We ran r2SCAN on tetragonal Ta2TiSb (#129) and found that its calculated VBM–CBM gap is 0.00 eV.

When AgRhS2 (R3m) is calculated with HSE06, the calculated VBM–CBM gap is 1.60 eV.

We ran HSE06 on trigonal AlZnPSe (#156) and found that its calculated VBM–CBM gap is 2.70 eV.

When tetragonal VAl2LiN4 (#121) is calculated with r2SCAN, the calculated VBM–CBM gap is 2.56 eV.

When orthorhombic Ag3PTe4 (#31) is calculated with HSE06, the calculated VBM–CBM gap is 0.64 eV.

When tetragonal Au2CaF12 (#115) is calculated with HSE06, the calculated VBM–CBM gap is 3.79 eV.

We ran r²SCAN+U on rhombohedral Mn2NiMgO6 (#148) and found that its calculated VBM–CBM gap is 2.45 eV.

When rhombohedral ordered Sc0.5Al0.5N (#166) is calculated with HSE06, the calculated VBM–CBM gap is 1.91 eV.